First-principles data

Ni3In (space group Pm-3m), +2.4% uniaxial strain along [001], other dimensions held / r2SCAN / magnetic moment per atom: 0.24 μB per atom
PbZn$_{3}$S$_{2}$Se$_{2}$ (space group Cmm2, orthorhombic) / PBEsol / static relative permittivity: 14.3
ZnTeO$_{4}$ (space group P2/c, monoclinic), +3.6% (010) biaxial strain, out-of-plane dimension fixed / r2SCAN+D3(BJ)-ATM+SOC / elastic strain energy: 31.31 meV/atom / mean in-plane stress σ$_{∥}$ (positive = tensile): 11.48 GPa
FeNbF$_{6}$ (space group Fm$\bar{3}$m, cubic), biaxially strained by -0.5% in the (001) plane / PBEsol / magnetic moment per atom: 0.38 μB per atom